Formula  Symmetry  Method  Result
Mg2Cd4ZnTe7  R3m, no. 160  DFT-PBEsol  hole effective mass (harmonic mean over directions) 0.244 m_e; shear modulus (VRH average) 14.01 GPa; E_Hill 37.67 GPa; elastic stiffness coefficient c11 62.59 GPa; elastic stiffness coefficient c12 30.73 GPa
Ca2AlNbO6  I4/m, no. 87  DFT (LDA)  hole effective mass (harmonic mean over directions) 1.890 m_e
In3GaAlP5  Cm, no. 8  r²SCAN+D3(BJ)-ATM  hole effective mass (harmonic mean over directions) 0.247 m_e
Ag2HfSe3  Imm2, no. 44  DFT-r2SCAN  hole effective mass (harmonic mean over directions) 0.559 m_e